Calculated properties

1. NiAl (nickel monoaluminide) (#221), under equibiaxial tensile strain in the (110) plane, relaxed along the normal: DFT-r2SCAN smallest elastic wave modulus when biaxially strained by 10% -0.6 GPa
2. Rh(C$_2$H$_4$)(acac)* → Rh(C$_2$H$_4$)* + acac* on Rh(111), acac: acetylacetonate: RPBE//rev-vdW-DF2 (remark: this method puts whole depositions too far uphill) energy change of the surface reaction, each species adsorbed on its own -0.20 eV
3. SiH(NMe2)3 adsorbed on Si(100)-(2×1), with one Cl on each dimer atom, coverage 0.85 per nm², intact: r2SCAN+rVV10 (remark: the gap nearly closes, so it's sensitive to the cell and method) total Bader charge summed over the adsorbate atoms, net of nuclear charge 0.02 e, adsorption-induced change in vacuum level, ΔE$_{vac}$ 0.05 eV
4. the gas-phase dissociative electron attachment e⁻ + Rh(MeCp)(C2H4)2 → Rh(MeCp)(C2H4)⁻ + C2H4: ωB97M-V//ωB97X-D3(BJ) (remark: not checked against measurements) E$_{th}$ (thermochemical, 0 K) 0.60 eV
5. non-crystalline Al$_2$O$_3$ with 7.2 surface OH groups per square nanometer, HfCl4 adsorbed on a full inhibitor layer of aniline (bound by aniline + OH* → C6H6N* + H2O; 4.5 per nm²), less one molecule per cell,, cell footprint 1.11 nm², gas pressure set to 10 Pa: transition-state theory on optB88-vdW//r2SCAN+rVV10 (remark: not checked against measurements; one patch of a glass that a learned potential made; the slab has a lower form; with estimated vibrations) log10 of the fractional coverage of physisorbed or chemisorbed intact molecules in equilibrium with the gas at 250 °C, not counting reactions -0.7
6. amorphous Ga-Zn oxide (Ga:Zn = 1:1), H atom (neighbours Ga at 1.57 Å (which has 3 O); nearest O at 2.78 and 2.79 Å) at an O vacancy holding one H (charge 0; as H on metal; the missing O was bonded to 1 Ga and 3 Zn; nearest metals Ga at 1.9 Å, Zn at 2.4 Å, Zn at 2.6 Å, Ga at 2.8 Å and Zn at 2.9 Å): LAK on r2SCAN geometries (remark: not checked against measurements; a learned potential made the glass; this form is never the stable one in HSE06) ¹H isotropic hyperfine coupling constant 10.2 MHz, smallest-magnitude eigenvalue of the ¹H hyperfine matrix 7.6 MHz, intermediate-magnitude principal value of the ¹H hyperfine tensor 7.8 MHz, A$_{max}$(¹H) (hyperfine principal value of largest magnitude) 15.1 MHz
7. amorphous In-Zn mixed oxide with a molar In-to-Zn ratio of 5:1, In atom (with a share of the trapped electrons; neighbours O at 2.11, 2.16, 2.25, 2.34 and 2.62 Å; nearest metal In at 2.98 Å; 2.4 Å from the defect) at an O vacancy (charge 0; the missing O was bonded to 4 In; nearest metals In at 2.0 Å, In at 2.1 Å, In at 2.3 Å, In at 2.4 Å and In at 3.5 Å): HSE06 ΔSCF on r2SCAN geometries (remark: not checked against measurements; a learned potential made the glass; it may ionize in a larger cell) In 3d chemical shift in binding energy, referenced to the average of all In sites in the defect-free film -0.60 eV
8. Ir(CH2CHCH2)2(CH2CHCH) adsorbed on Ir(111): RPBE//rev-vdW-DF2 (remark: the same calculation in rev-vdW-DF2 missed its lab check) formation energy referenced to solid Ir and gas-phase CH$_4$ and H$_2$ 10.79 eV
9. Si$_2$N$_2$O with an amorphous structure, one N2 molecule, at one cell's bottleneck, in a ring of 6 Si, 5 N and 1 O atoms, centred 1.88 Å from the nearest atom of the undisturbed glass, closest contact N to O 2.18 Å, at the transition state: r2SCAN+rVV10 (remark: a learned potential made the glass; for the intact gas, which may also react with the glass) highest harmonic frequency of the guest (host atoms fixed) 2310 cm^-1, 2nd highest harmonic eigenfrequency of the guest with the glass immobilised 490 cm^-1, harmonic vibrational frequency of the guest's 3rd highest mode with the glass atoms frozen 440 cm^-1, 4th largest harmonic wavenumber of the guest species with the host immobilized 240 cm^-1, 5th largest harmonic wavenumber of the guest species with the host immobilized 180 cm^-1
10. cluster of 5 Pt atoms on a WS$_2$ monolayer, before reaction with the surface: DFT-PBEsol (remark: the same calculation in r2SCAN+rVV10 missed its lab check) energy of the heaped or upright form less the flat-lying form -1.30 eV
11. one Ir atom on free-standing pristine hexagonal bilayer SiO2, where it lands: r2SCAN+rVV10 (remark: this method missed its lab check) distance from the sheet's mid-plane 4.38 Å
12. In$_3$Au$_3$Sr (#59), r2SCAN-relaxed structure, a < b < c: DFT-PBEsol Sharvin conductance per unit area through the (001) plane 0.359 ×10¹⁵ S/m², Sharvin conductance per unit area through the (100) plane 0.489 ×10¹⁵ S/m², Sharvin conductance per unit area through the (010) plane 0.414 ×10¹⁵ S/m², Sharvin conductance per unit area through the (110) plane 0.471 ×10¹⁵ S/m², Sharvin conductance per unit area through the (101) plane 0.468 ×10¹⁵ S/m², Sharvin conductance per unit area through the (011) plane 0.394 ×10¹⁵ S/m²
13. ferroelectric orthorhombic hafnium(IV) oxide, Si-N pair (Si$_\text{Hf}$–N$_\text{O}$), charge-state-specific ground-state geometry: DFT-r2SCAN (remark: not checked against measurements) min eig(P$_{ij}$), elastic dipole tensor, q = -1, E$_F$ − E$_{VBM}$ = 0 (positive for expansion) -2.6 eV, middle principal elastic dipole moment at charge -1, Fermi level at VBM (sign convention: positive expands the crystal) 5.5 eV, highest principal component of the elastic dipole tensor, P$_{max}$ (charge state -1, Fermi level at the valence band maximum, positive for expansion of the host) 13.1 eV
14. reaction Ru(EtCp)(dmpd)* + O* → Ru(dmpd)* + cyclo[C(CH2CH3)(O)CHCHCHCH]* on Ru(10-15), dmpd: 2,4-dimethylpentadienyl: rev-vdW-DF2 (remark: this method missed its lab check; the saddle is only one stage's, and another may be higher; a lower path, on which other bonds change too, may exist; the barrier may be far too high, as the path may not begin at the reactant's lowest pose; DFT didn't follow the whole path) activation energy relative to the separately adsorbed reactants 2.69 eV
15. the gas-phase dissociative electron attachment e⁻ + Hf(NMe2)(OH) → Hf(OH) + NMe2⁻: CCSD(T)//ωB97X-D3(BJ) (remark: not checked against measurements) E$_{th}$ (thermochemical, 0 K) 3.47 eV
16. Zn-Zr co-doped wurtzite GaN with 8.33% Zn and 8.33% Zr on the cation sites, (0001)-oriented film at 0% biaxial strain, single Ga$_{40}$Zn$_4$Zr$_4$N$_{48}$ special quasirandom structure: DFT-r2SCAN (remark: not checked against measurements) static dielectric constant in the c-plane, strain-clamped 10.48, clamped static relative permittivity along the c axis 13.07
17. gaseous MoCp(OH), name: (cyclopentadienyl)(hydroxo)molybdenum: ωB97M-V//ωB97X-D3(BJ) proportion of Mo 4d character in the vertically ionised molecular orbital 84 %, proportion of C 2p character in the vertically ionised molecular orbital 15 %, r.m.s. radius of the orbital that loses an electron on vertical ionisation 1.4 Å
18. Si(001)-(2×1):H surface, apart from the reacting sites, reaction SiH3CH3(g) → SiH3* + CH3* (dissociative adsorption; SiH3 goes to the Ge atom and CH3 to the Si atom) at neighbouring atoms of two dimers in one row (bare Si and bare Ge), surface supercell of 2.36 nm²: transition-state theory on RPBE//r2SCAN+rVV10 (remark: r2SCAN+rVV10 missed its lab check on barriers) common logarithm of the barrier-crossing frequency per free site, in s⁻¹, from the gas at 1 Torr and 400 °C -6.9, common logarithm of the barrier-crossing frequency per free site, in s⁻¹, from the gas at 1 Torr and 600 °C -4.9, common logarithm of the barrier-crossing frequency per free site, in s⁻¹, from the gas at 1 Torr and 800 °C -3.6, common logarithm of the barrier-crossing frequency per free site, in s⁻¹, from the gas at 1 Torr and 1000 °C -2.7
19. adsorbate-free Mo(110), one impact of a neutral 5 eV H atom, impact along the surface normal, target point offset 0.1 Å from the highest Mo, lateral distances 0.10 Å to top Mo and 1.47 Å to subsurface Mo (2.1 Å deep), substrate temperature 0 K: r2SCAN molecular dynamics (remark: not checked against measurements; the error in the total energy is over a tenth of the energy lost; one trajectory, not a mean; leaves out the loss to the electrons, which may be larger) kinetic energy of the reflected hydrogen atom 4.77 eV, ratio of outgoing to incoming kinetic energy for scattered hydrogen 95.5 %
20. Fe + Rb system (two neutral atoms in free space), lowest state found, E(AB) − E(A) − E(B): scalar-relativistic CCSD(T) (remark: not checked against measurements; less sure, as one determinant describes the pair poorly) interaction potential at an internuclear distance of 1.5 Å 13.21 eV, interaction potential at an internuclear distance of 1.6 Å 9.052 eV
21. amorphous In-Ga-Zn oxide (In:Ga:Zn = 5:1:6), O atom (bonded to 2 In and 1 Ga; 2.47 Å from the defect) at an O vacancy holding one H (charge -1; as H on metal; the missing O was bonded to 3 In; nearest metals In at 1.9 Å, In at 2.2 Å, In at 2.4 Å, In at 2.5 Å and Ga at 3.6 Å): DFT-r2SCAN (remark: not checked against measurements; a learned potential made the glass; it may ionize in a larger cell; metals trap two of the electrons, and in HSE06 such forms are almost never as stable as charge +1; includes a lasting rearrangement of the glass; without the cell's charged background, about 0.2 eV higher per unit of positive charge; with the core hole its sign may differ) initial-state O 1s core-level binding energy shift relative to the O average in the defect-free film -0.18 eV, initial-state O 1s core-level binding energy shift relative to the same atom in the defect-free structure 0.08 eV
22. H2O adsorbed on bare TiN(100), coverage 0.86 per nm², intact: RPA@PBEsol//r2SCAN+rVV10 (remark: not checked against measurements) ΔE$_{ads}$ (negative means binding) -0.54 eV
23. glassy InGaZnO$_4$, Zn atom (bonded to 4 O at 1.91 to 2.13 Å), quenched, defect-free, sample ID 4: DFT-r2SCAN (remark: such values missed their lab check; a learned potential made the glass) zinc-67 quadrupolar coupling C_Q -22.9 MHz, asymmetry parameter η of the electric field gradient tensor 0.42
24. the hcp Ru(0001) / 7 atomic planes of N-terminated rock-salt TiN(111) / CsCl-type RuAl(110) junction, listed from the bottom up, matched at 12:10:6 surface cells, strained by up to 3.8%, each crystal's close-packed rows turned from the last one's by 27° then 21°: RPBE (remark: the same calculation in r2SCAN missed its lab check; an idealized interface) work of adhesion W$_{ad}$ between the bottom Ru layer and the TiN 1.93 J/m2, work of adhesion of the top RuAl on TiN 2.00 J/m2
25. Nd-doped wurtzite AlN with Nd on 8.33% of cation sites, fully relaxed Al$_{44}$Nd$_4$N$_{48}$ supercell, one special quasi-random structure: DFT-PBEsol static dielectric constant in the c-plane, strain-clamped 9.45, clamped static relative permittivity along the c axis 11.34
26. the reaction Mo(CH3C(CH2)(CH3)N)* → Mo* + CH3C(CH2)(CH3)N* on Si-terminated Mo5Si3(110): harmonic transition-state theory on optB88-vdW//rev-vdW-DF2 (remark: the same calculation in rev-vdW-DF2 missed its lab check on barriers) log10 of the rate constant of the forward reaction in s⁻¹ at 200 °C 2.3, log10 of the rate constant of the forward reaction in s⁻¹ at 300 °C 4.0, log10 of the rate constant of the forward reaction in s⁻¹ at 400 °C 5.2, common logarithm of the rate constant of the back reaction in s⁻¹ per site, at 300 °C and unit coverages 8.7
27. a-In–Ga–Zn–O with cation ratio In:Ga:Zn = 1:1:2, Ga atom (bonded to 4 O; 3.23 Å from the defect) at interstitial H (charge +1; as a hydroxyl; nearest metals In at 2.5 Å, Zn at 2.5 Å, In at 2.7 Å, In at 2.7 Å and Zn at 2.7 Å): DFT-r2SCAN (remark: such values missed their lab check; a learned potential made the glass) ⁷¹Ga NMR quadrupolar coupling parameter C_Q 9.8 MHz, asymmetry parameter η of the electric field gradient tensor 0.81
28. aqueous conversion of [MoO(HO2)(O2)2(H2O)]⁻ (roughly pentagonal bipyramidal, singlet, ligand bound by 5 O, protonated at O) to [MoO(H2O2)(O2)2(OH)]⁻ (pentagonal bipyramidal, singlet, ligand bound by 4 O and 1 OH, protonated at O and coordinated O), balanced by liquid water; ligand, in any protonation state: peroxide: PBE0-D3(BJ)/SMD//B3LYP-D4 with no outer waters (remark: not checked against measurements) standard-state Gibbs free energy change (25 °C) 4.8 kJ/mol
29. the reaction SiI3OCH3* → SiI2OCH3* + I* on Si-terminated TaSi2(10-12): harmonic transition-state theory on optB88-vdW//rev-vdW-DF2 (remark: the same calculation in rev-vdW-DF2 missed its lab check on barriers) log10 of the rate constant of the forward reaction in s⁻¹ at 200 °C 10.5, log10 of the rate constant of the forward reaction in s⁻¹ at 300 °C 10.9, log10 of the rate constant of the forward reaction in s⁻¹ at 400 °C 11.2, log10 of the reactive sticking coefficient at 300 °C -0.9
30. gas-phase decomposition of the SiH$_3$(SH)⁻ anion to SH⁻ and neutral SiH$_3$: ωB97M-V//ωB97X-D3(BJ) (remark: not checked against measurements; the ion is at best metastable) E$_{diss}$ at 0 K 0.95 eV
31. gaseous HfCpCl2, name: dichloro(cyclopentadienyl)hafnium: ωB97X-D3(BJ) Hirshfeld atomic charge of Hf 0.46 e, Hirshfeld fragment charge of Cp 0.01 e, per-atom Cl Hirshfeld charge -0.24 e, net Hirshfeld spin population at the Hf site 0.84, Cp spin population (Hirshfeld) 0.13, Hirshfeld spin population on each Cl atom 0.01
32. the gas-phase reaction TiCp(NMe2)3 + H2 → TiCpH(NMe2)2 + HNMe2: r2SCAN-D4//PBE0-D3(BJ) (remark: not checked against measurements) reaction enthalpy ΔH$_r$ at T = 298 K 76.6 kJ/mol